Formula	Symmetry	Theory	Remark	Result
AgCdAlTe$_3$	Cm	GGA-PBEsol	doubtful	hole effective mass (harmonic mean over directions) 0.169 m0
LaAuS$_2$	Pnnm	GGA-PBEsol	doubtful	hole effective mass (harmonic mean over directions) 0.715 m0
ordered In$_{0.25}$Ga$_{0.25}$Al$_{0.5}$As$_{0.5}$Sb$_{0.5}$	P2	r²SCAN	-	hole effective mass (harmonic mean over directions) 0.154 m0; max. Γ phonon freq. (computed cell) 338.8 cm⁻¹
PbHfSe3	P-1	AM05	-	hole effective mass (harmonic mean over directions) 0.726 m0
CaSr$_2$Sb$_2$	P$\bar{3}$m1	vdW-DF3-opt1	-	hole effective mass (harmonic mean over directions) 0.267 m0; Voigt–Reuss–Hill shear modulus 14.65 GPa; Young's modulus (Voigt–Reuss–Hill average) 38.52 GPa; elastic constant C$_{11}$ 55.49 GPa; elastic constant C$_{12}$ 31.92 GPa
LaNiBi	F$\bar{4}$3m	r²SCAN	-	hole effective mass (harmonic mean over directions) 0.172 m0
CsRb2ReO4	I-4	LDA	-	hole effective mass (harmonic mean over directions) 3.279 m0
Zn$_2$BiSbO$_6$	R$\bar{3}$	LDA	doubtful	hole effective mass (harmonic mean over directions) 1.648 m0